DFT results

C2F3Br → CF2CBr + F (gas phase), parent molecule: bromotrifluoroethylene; CCSD(T)//ωB97X-D3(BJ) (remark: not checked against measurements); energy required to break the bond at T = 0 K: 4.97 eV
VCl3I → VCl2I + Cl (gas phase); B2GP-PLYP-D3(BJ)//ωB97X-D3(BJ) (remark: not checked against measurements); energy required to break the bond at T = 0 K: 3.55 eV
gas-phase dissociation HfCp2Cl2 → HfCp2Cl + Cl; ωB97M-V//ωB97X-D3(BJ) (remark: not checked against measurements); energy required to break the bond at T = 0 K: 4.66 eV
gas-phase dissociation As(SiMe3)Cl2 → As(SiMe3)Cl + Cl; r²SCAN-D4//ωB97X-D3(BJ) (remark: not checked against measurements); energy required to break the bond at T = 0 K: 3.24 eV
TaHF → TaH + F (gas phase); r²SCAN-D4//ωB97X-D3(BJ) (remark: not checked against measurements; includes a large, rough spin-orbit shift; a ground state's spin is unsure); energy required to break the bond at T = 0 K: 6.52 eV
the gas-phase dissociation PMe2(NHMe) → PMe(NHMe) + CH3; PBE0-D3(BJ)//ωB97X-D3(BJ) (remark: not checked against measurements); energy required to break the bond at T = 0 K: 2.84 eV
CHF2CHF → C2HF3 + H (gas phase), parent molecule: 1,2,2-trifluoroethyl radical; CCSD(T)//ωB97X-D3(BJ) (remark: not checked against measurements); energy required to break the bond at T = 0 K: 1.82 eV
gas-phase dissociation CH2(SiMe3)2 → (CH3)2SiCH2Si(CH3)3 + CH3, parent molecule: bis(trimethylsilyl)methane; B2GP-PLYP-D3(BJ)//ωB97X-D3(BJ) (remark: not checked against measurements); energy required to break the bond at T = 0 K: 3.83 eV
the gas-phase dissociation WOCl4(AsH3) → WOCl3(AsH3) + Cl; PBE0-D3(BJ)//ωB97X-D3(BJ) (remark: not checked against measurements); energy required to break the bond at T = 0 K: 2.57 eV
gas-phase dissociation MoCp(allyl)(CO)2 → Mo(allyl)(CO)2 + Cp; r²SCAN-D4//ωB97X-D3(BJ) (remark: not checked against measurements; a ground state's spin is unsure); energy required to break the bond at T = 0 K: 4.59 eV
the gas-phase dissociation NiCl2(PH3) → NiCl(PH3) + Cl; CCSD(T)//ωB97X-D3(BJ) (remark: not checked against measurements); energy required to break the bond at T = 0 K: 2.75 eV
gas-phase dissociation GeMe3(CH2Ph) → GeMe3 + CH2Ph; ωB97M-V//ωB97X-D3(BJ) (remark: not checked against measurements); energy required to break the bond at T = 0 K: 2.99 eV
gas-phase dissociation B(CH2SiMe3)Cl2 → BCl2 + CH2SiMe3; ωB97M-V//ωB97X-D3(BJ) (remark: not checked against measurements); energy required to break the bond at T = 0 K: 4.74 eV
the gas-phase dissociation CH3CCl3 → CCl3 + CH3, parent molecule: 1,1,1-trichloroethane; ωB97M-V//ωB97X-D3(BJ) (remark: not checked against measurements); energy required to break the bond at T = 0 K: 3.68 eV
the gas-phase dissociation SnMe3(OiPr) → SnMe2(OiPr) + CH3; ωB97M-V//ωB97X-D3(BJ) (remark: not checked against measurements); energy required to break the bond at T = 0 K: 2.94 eV
GaH2(PH3) → GaH(PH3) + H (gas phase); ωB97M-V//ωB97X-D3(BJ) (remark: not checked against measurements); energy required to break the bond at T = 0 K: 1.83 eV